Calculated properties

r2SCAN meta-GGA run on Hf6N2O (P-31m), external pressure of 2.5 GPa finished: (V − V0)/V0 = -1.283 %
DD-RSH-CAM run on CsKNa2S2 (P4mm) finished: calculated direct band gap = 4.338 eV
DFT (PBEsol) run on Al2SSe2 (I41md) finished: average electronic part of the relative permittivity = 4.858, orientationally averaged refractive index in the long-wavelength limit = 2.204, optical birefringence (extraordinary minus ordinary) = -0.044
PET-MAD-S 1.6 (machine-learned potential) run on ordered Ga0.25Al0.75N (R-3m), under biaxial strain of -2% in the (0001) plane finished: strain energy = 14.50 meV/atom, average in-plane stress (tensile positive) = -14.21 GPa
DFT (PBEsol) run on K2RbYI6 (R3) finished: ΔEf = -1.63 eV atom⁻¹
HSE06+BSE run on ordered Mg0.75Zn0.25O (C2/m), external pressure of 3 GPa finished: refractive index at 589 nm including excitonic effects = 1.917
DFT-LDA run on ordered Mg0.4Cd0.4Zn0.2Se (Imm2) finished: ΔEf = -0.80 eV atom⁻¹
SOGGA11 run on SrV2PdSe8 (P-3) (remark: doubtful: the gap is so narrow that the bands may be inverted) finished: electron effective mass = 0.55 m₀
DFT (PBEsol) run on Sc3MgIn2 (P4/mmm) finished: ΔEf = -0.36 eV atom⁻¹
DFT (PBEsol) run on GaAl2N2P (P3m1) finished: electronic DOS in a window of about ±0.2 eV centered on the Fermi energy = 0.106 states/eV per atom, basal-plane Drude plasma energy ħω_p = 2.543 eV, ρ0λ averaged over transport directions = 46.99 10⁻¹⁶ Ω m², ρλ figure of merit for basal-plane transport = 39.05 10⁻¹⁶ Ω m²
HSE06+D3(BJ) run on γ-InSe (R3m), -2.4% uniaxial strain along [11-20], other dimensions held finished: calculated direct band gap = 1.344 eV [experimental value: unstrained InSe (rhombohedral, R3m): smallest direct gap = 1.35 eV]
GW (G₀W₀@HSE06) run on AuNCO (Cmcm) finished: calculated bandgap energy = 2.64 eV
optB86b-vdW run on cesium hexachloroplumbate(IV) (Cs2PbCl6) (P-3m1) (remark: doubtful) finished: reciprocal of the direction-averaged inverse hole effective mass = 2.237 m₀
r2SCAN meta-GGA run on Y6O (P-31m), on the lattice of Sc6O finished: calculated bandgap energy = 0.00 eV
HSE06 hybrid DFT run on Nb2V3Al (R-3m), -1.2% biaxial strain in the (11-20) plane finished: lowest zone-centre optic mode frequency (negative when imaginary) = 146.5 cm-1
r2SCAN meta-GGA run on Hg2GeO4 (Fddd) (remark: without LO-TO splitting) finished: ω_max(Γ) = 782 cm-1
HISS run on BiSb3 (R-3m) finished: lowest zone-centre optic mode frequency (negative when imaginary) = 41.53 cm-1
HISS run on LiLaSTe (P3m1) finished: elastic modulus C13 = 22.96 GPa, elastic modulus C33 = 46.18 GPa, elastic modulus C44 = 11.97 GPa, Poisson's ratio (Voigt–Reuss–Hill average) = 0.303, isotropic aggregate VP = 3.741 km/s, transverse elastic wave velocity in the polycrystal = 1.988 km/s
DFT-LDA run on Rb2SeCl6 (Fm-3m) finished: ε(0) = 7.8
WC run on CaInVF6 (P312), uniaxially strained by -2.25% along [0001], zero transverse strain finished: magnetization M = 0.22 μB per atom
MACE-MPA-0 (machine-learned potential) run on LaIr2Ga2 (I4/mmm) (remark: without LO-TO splitting) finished: ω_max(Γ) = 215 cm-1
r2SCAN meta-GGA run on MgSc2Hf (P4/mmm) finished: electronic DOS in a window of about ±0.2 eV centered on the Fermi energy = 0.878 states/eV per atom, Fermi-surface average of vF = 2.520 10⁵ m/s, ħω_p (directional average) = 2.986 eV, basal-plane Drude plasma energy ħω_p = 3.472 eV, intraband plasma frequency ωp (E ∥ c) = 1.625 eV, ρ0λ averaged over transport directions = 17.89 10⁻¹⁶ Ω m²
DFT-LDA run on AgInCl3Br (P1) (remark: doubtful: it includes the strain energy of another functional's geometry) finished: ΔEf = -0.92 eV atom⁻¹
PET-OMat-S (machine-learned potential) run on tulameenite (FePt2Cu) finished: ΔEf = -0.22 eV atom⁻¹
MACE-MPA-0 (machine-learned potential) run on Ag2Au (I4/mmm), +3% biaxial strain in the (001) plane, other dimensions held finished: strain energy = 17.60 meV/atom, average in-plane stress (tensile positive) = 4.737 GPa
DFT-LDA run on ordered Mg0.5Zn0.5O (P-3m1), uniaxially strained by +1% along [0001], zero transverse strain finished: strain energy = 1.029 meV/atom, tension-positive uniaxial stress = 3.547 GPa
DFT-LDA run on ordered PbSn0.5Ge0.5As2 (I-4) finished: volume = 25.9 Å^3/atom
HSE06 hybrid DFT run on Na3Ba3P2Sb (P-62m) finished: calculated direct band gap = 1.585 eV, reciprocal of the direction-averaged inverse hole effective mass = 0.372 m₀
DFT-LDA run on CaAlF6 (Fm-3m), uniaxially strained by +1.5% along [111], zero transverse strain finished: electronic DOS in a window of about ±0.2 eV centered on the Fermi energy = 1.297 states/eV per atom, strain energy = 0.413 meV/atom, tension-positive uniaxial stress = 1.155 GPa
PET-MAD-S 1.6 (machine-learned potential) run on CaInN (P4/nmm) finished: G_VRH = 45.71 GPa, Young's modulus E in the Hill approximation = 113.7 GPa, elastic modulus C11 = 120.2 GPa, elastic modulus C12 = 39.84 GPa, elastic modulus C13 = 44.14 GPa, elastic modulus C33 = 182.5 GPa
DFT (PBEsol) run on TaPdAl (I4mm) finished: volume = 15.2 Å^3/atom
DFT (PBEsol) run on BaAu2O2 (I41/amd) finished: electron effective mass = 0.31 m₀